Within DFT (PBEsol), CaMg2P2O8 in P-3 is found to have an atomic volume of 13.4 Å³ per atom.

CuSc2O in R3m was studied in HSE06 hybrid DFT, where its frequency of the lowest Γ-point optical mode (negative values denote imaginary frequencies) equals 144.2 cm-1.

Au2HgSiSSe3 in Cm (at the lattice parameters of Ag2HgSiSSe3) was studied in HSE06 hybrid DFT, where its frequency of the lowest Γ-point optical mode (negative values denote imaginary frequencies) equals 21.15 cm-1.

Al4AsSb3 in Amm2 (at 2 GPa) was studied in DFT (PBEsol), where its frequency of the lowest Γ-point optical mode (negative values denote imaginary frequencies) equals 40.18 cm-1, its κ_l,avg (300 K) equals 26.28 W/mK and its average lattice thermal conductivity of the isotopically pure crystal at 300 K equals 26.71 W/mK.

Within HSE06+BSE, MgInBr2Cl in P4/mmm (+3% strain along the [110] axis, no transverse cell relaxation) is found to have a n(589 nm) with excitonic effects of 2.407.

Within r2SCAN meta-GGA, BaHN in Cmcm is found to have a static ε_r of 16.4.

Within rVV10, V3S5Se in P3m1 is found to have a magnetization M of 0.29 Bohr magnetons per atom.

Within r2SCAN meta-GGA, HfZr2Au in P4/mmm (remark: without LO-TO splitting) is found to have an ω_max(Γ) of 172 cm-1.

Within r2SCAN meta-GGA, LuGeS in P4/nmm (remark: without LO-TO splitting) is found to have an ω_max(Γ) of 283 cm-1.

CaBi2S4 in R-3m was studied in RS-DDH, where its calculated band gap equals 1.81 eV.

YNiSi in P4/nmm was studied in DFT (PBEsol), where its atomic volume equals 17.2 Å³ per atom.

Within MACE-MPA-0 (machine-learned potential), TaAu in Pmmn (remark: doubtful: it relaxed to a cell whose proportions differ from the given one's by over 8%) is found to have an atomic volume of 17.6 Å³ per atom.

Within r2SCAN meta-GGA, SnSiGe5C in Pm is found to have a volumetric mass density of 5.256 g/cm³, an average nearest-neighbor distance ⟨d_NN⟩ of 2.247 Å, a unit-cell edge length a of 6.340 Å, a unit cell dimension b of 3.833 Å, a unit-cell edge length c of 6.786 Å and a conventional unit cell angle β of 90.22 deg.

RbScO2 in P6_3/mmc (+2% strain along the [1-100] axis, no transverse cell relaxation) was studied in HSE06 hybrid DFT, where its calculated minimum direct band gap equals 5.485 eV, its ΔE vs. the undeformed cell equals 3.962 meV per atom and its σ (uniaxial, tension positive) equals 4.251 GPa.

Within MACE-MPA-0 (machine-learned potential), PtTeO4 in I-4 is found to have a C44 of 9.05 GPa, a Poisson's ratio (Voigt–Reuss–Hill average) of 0.304, a polycrystalline longitudinal sound velocity of 2.863 km/s, a speed of sound (shear waves, polycrystal) of 1.519 km/s and a Debye temperature from elastic constants of 199.3 K.

Within r2SCAN meta-GGA, In2SnTe4S in P1 (remark: doubtful: it relaxed to a cell whose proportions differ from the given one's by over 8%) is found to have a bulk modulus of 13 GPa.

Rb2ZnF6 in Fm-3m was studied in vdW-DF-cx, where its bulk modulus equals 18 GPa.

Within r2SCAN meta-GGA, Li4Te3S in P1 is found to have a m_e* of 0.20 m_0.

CuPt-type InAlP2 (at 3 GPa) was studied in DFT (PBEsol), where its frequency of the lowest Γ-point optical mode (negative values denote imaginary frequencies) equals 69.42 cm-1, its κ_l,avg (300 K) equals 34.28 W/mK, its basal-plane (⊥ c) lattice thermal conductivity at T = 300 K equals 38.21 W/mK, its κ_L,c(300 K) equals 26.44 W/mK and its average lattice thermal conductivity of the isotopically pure crystal at 300 K equals 34.39 W/mK.

Cd2SSe in P-4m2 was studied in GW (G₀W₀@PBEsol), where its calculated band gap equals 1.36 eV.

Within PET-OMAD-S (machine-learned potential), Mg2PN3 in Cmc2_1 is found to have a G_Hill of 80.12 GPa, a Young's modulus E in the Hill approximation of 204.6 GPa, a Poisson's ratio (Voigt–Reuss–Hill average) of 0.277, a polycrystalline longitudinal sound velocity of 9.145 km/s, a speed of sound (shear waves, polycrystal) of 5.080 km/s and a Debye temperature from elastic constants of 761.1 K.

Within r2SCAN meta-GGA, scheelite ScVO4 (under biaxial strain of +0.75% in the (001) plane) is found to have a static ε_r of 22.8.

Within vdW-DF3-opt1, ScZnCoGa in F-43m is found to have an atomic volume of 14.1 Å³ per atom.

MgS in P6_3mc was studied in HSE06 hybrid DFT, where its calculated band gap equals 4.53 eV.